{"formula": "Si", "sg": "Fd-3m, No. 227", "case": "under a constant hydrostatic tension of 2 GPa, in tension along [111], other stresses relaxed, stress and strain counted from the hydrostatic state", "xc": "r2SCAN", "min. Si-Si distance at max. stress (neighbors defined at zero strain) [Å]": 2.4, "largest separation of initially neighboring silicon atoms at the highest stress reached [Å]": 2.78}
{"formula": "TiSi2", "sg": "Fddd, No. 70", "case": "C54 structure, axes b < a < c, in tension along [110], other stresses relaxed", "xc": "r2SCAN", "min. Si-Si distance at max. stress (neighbors defined at zero strain) [Å]": 2.49, "largest separation of initially neighboring silicon atoms at the highest stress reached [Å]": 3.24, "minimum Ti–Si distance at maximum stress among atoms that are neighbors in the unstrained crystal [Å]": 2.58, "d_max(Ti–Si) at peak stress over pairs that are neighbors at zero strain [Å]": 3.15}
{"formula": "MoSi2", "sg": "I4/mmm, No. 139", "case": "C11b structure, under a constant hydrostatic pressure of 8 GPa, in tension along [100], other stresses relaxed, stress and strain counted from the hydrostatic state", "xc": "r2SCAN", "remark": "past the first instability in r2SCAN", "min. Si-Si distance at max. stress (neighbors defined at zero strain) [Å]": 2.49, "largest separation of initially neighboring silicon atoms at the highest stress reached [Å]": 2.72, "minimum Mo–Si distance at maximum stress among atoms that are neighbors in the unstrained crystal [Å]": 2.56, "d_max(Mo–Si) at peak stress over pairs that are neighbors at zero strain [Å]": 2.69}